First-principles data

## InGaZnO4 quenched into the amorphous state at 3 K ps⁻¹, O atom (bonded to 3 In and 1 Ga; 3.52 Å from the defect) at interstitial H (charge -1; as a hydroxyl; nearest metals Zn at 2.4 Å, Ga at 2.5 Å, In at 2.6 Å, In at 2.7 Å and Zn at 3.0 Å)
r2SCAN results
remark: such values missed their lab check; a learned potential made the glass; it may ionize in a larger cell; metals trap two of the electrons, and in HSE06 such forms are almost never as stable as charge +1; includes a lasting rearrangement of the glass
nuclear quadrupole coupling constant C_Q of ¹⁷O: -2.86 MHz
EFG asymmetry parameter η: 0.35